DFT results

MnNi₄Li₅O₁₀ in No. 2 by r²SCAN+U → hull distance 26 meV atom⁻¹, density 4.74 g/cm^3